Calculated properties

* tetragonal CaRuIrP2 in I-4m2, no. 119: r²SCAN formation energy from the elements -0.97 eV/atom
* orthorhombic SrTaO2N in Pmc21, no. 26: r²SCAN formation energy from the elements -2.68 eV/atom
* Rb3PaSb3Se8 in R-3m: r2SCAN+rVV10 formation energy from the elements -0.95 eV/atom
* monoclinic Y4Ta2Ga3C3 in C2/c, no. 15: r²SCAN formation energy from the elements -0.67 eV/atom
* UNpIr6 in P4/mmm: r²SCAN formation energy from the elements -0.62 eV/atom
* trigonal YAgTe2 in P3m1, no. 156: r2SCAN+rVV10 formation energy from the elements -1.05 eV/atom
* orthorhombic CsLiTiSe3 in Cmcm, no. 63: r2SCAN+rVV10 formation energy from the elements -1.43 eV/atom
* Rb4MnBr6 in R-3c: r2SCAN+U+rVV10 formation energy from the elements -1.81 eV/atom